Simulation summary

We ran HSE06 on r2SCAN geometries on an O atom (bonded to 3 In; 3.76 Å from the defect) at interstitial H (charge -1; as H on metal; nearest metals In at 1.9 Å, In at 2.1 Å, In at 2.9 Å, In at 3.3 Å and In at 3.4 Å) in amorphous In2O3 (remark: such values missed their lab check; a learned potential made the glass; usually not the lowest form at this charge) and found that its ¹⁷O NMR quadrupolar coupling parameter C_Q is 5.26 MHz.
We ran ωB97M-V/SMD//B3LYP-D4 on the first transition state in the aqueous cleavage of the Si-O bond of Si(OH)3-OSi(OH)2F (a cluster model of SiO2) by F⁻ (3 further explicit waters, etchant at 1 mol/L, associative path; at this point: Si-F forms) and found that its WBI(Si–O_leaving) is 0.64, its IAO partial charge of the central Si is 1.92 e, its leaving-oxygen IAO charge is -1.03 e and its bond order (Wiberg) of the nascent Si–F bond is 0.20.